orthorhombic YSc3InN5 [Imm2]
functional: GW (G0W0 from HSE06)
calculated band-gap energy: 1.64 eV

hexagonal Cu2Ga2S5 [P63/mmc]
functional: PBEsol+DMFT
calculated band-gap energy: 0.00 eV

triclinic C4H4Br2 [P-1]
functional: HSE06+D3
calculated band-gap energy: 3.72 eV

cubic Os3Al [Fm-3m]
functional: optB88-vdW
calculated band-gap energy: 0.00 eV